Q: What does HSE give for MnFe2Pt8 [C2/m]?
A: The magnetic moment is 1.31 μ_B/atom.

Task: estimate the GGA-PBEsol result for Ti substituting for Mo (site 1 of 4) in Mo2Ru3Co2 [P3m1] (25% Ti).
Answer: electronic density of states near the Fermi level (within about 0.4 eV) 1.055 states/eV per atom, spin polarization ratio near the Fermi energy -8.93 % and highest spin moment of any atom 1.546 μB

Q: What does r²SCAN give for Sb_i^{0} in Ca3Bi2Sb [P-31m] (36-atom host supercell, chemical potentials taken from the elemental phases) (remark: doubtful)?
A: The formation energy is 0.83 eV.

Q: What does rVV10 give for Bi substituting for Te in Mo2ReS5Te [Cm] (1 in 4)?
A: The electronic density of states near the Fermi level (within about 0.4 eV) is 0.288 states/eV per atom.

Task: estimate the PET-MAD-S 1.6 (machine-learned potential) result for the (001) surface of Ba2InO4 [I4/mmm] (19.8 Å film).
Answer: specific surface energy 0.57 J m-2

Q: What does DD-r2SCANH give for tetragonal silicon disulfide [I-42d]?
A: The calculated largest eigenvalue gap in the neighborhood of the Fermi level is 4.857 eV and the calculated energy of the lowest unoccupied state relative to the highest occupied state is 4.857 eV.

Q: What does GAM give for As_P^{0} (site 3 of 3) in Ga4Al3P3As4 [Imm2] (28-atom supercell)?
A: The calculated largest eigenvalue gap in the neighborhood of the Fermi level is 1.619 eV and the calculated energy of the lowest unoccupied state relative to the highest occupied state is 1.619 eV.

Task: estimate the r²SCAN result for a neutral In vacancy (next to 5 In) in BaZnIn6 [P4/mmm] (32-atom cell, from the pure elements).
Answer: formation energy 0.42 eV

Task: estimate the GGA-PBEsol result for the (11-20) surface of SrLaAg2Ge2 [P-3m1] (9.1 Å film).
Answer: work function Φ 3.64 eV

Task: estimate the PET-OMat-S (machine-learned potential) result for the (110) surface plane of TiRuRhZn [F-43m] (d_slab = 10.6 Å).
Answer: specific surface energy 1.91 J m-2

Q: What does r2SCAN+rVV10 give for Re_Mo (8-fold site) in a sheet of MoSTe (1/12 substitution)?
A: The substitutional energy is 1.52 eV.

Task: estimate the PBEsol0 result for Sb_Bi in LiGeBiTe3 [P3m1] (1/4 substitution).
Answer: calculated largest eigenvalue gap in the neighborhood of the Fermi level 1.719 eV and calculated energy of the lowest unoccupied state relative to the highest occupied state 1.719 eV